formula & space group & functional & largest lasting magnetic moment of any d shell in the paramagnetic regime [μ_B] & largest instantaneous d-electron local moment [μ_B] & ratio of the quasiparticle effective mass to the band mass \\
\hline
ScTi2Co3 & P4/mmm & PBEsol+DMFT & 0.418 & 1.620 & 1.611 \\